DFT results

1. MgCrON (#123): r2SCAN formation energy -1.50 eV per atom
2. C₁₂H₁₆N₆NiO₂S₂ (#2): r2SCAN+rVV10 formation energy -0.17 eV per atom
3. SrAg₄Sn₂ (#136): r2SCAN formation energy -0.20 eV per atom
4. Ba₂SmRuO₆ (#225): r2SCAN formation energy -2.69 eV per atom
5. C2H7BaO8P (P21/c): r2SCAN+rVV10 formation energy -1.50 eV per atom
6. BaPt₂Ga (#194): r2SCAN formation energy -0.84 eV per atom
7. Fe₅IrPt₄ (#47): r2SCAN formation energy -0.30 eV per atom
8. ZnNi₂O₄ (#141): r2SCAN+U formation energy -1.22 eV per atom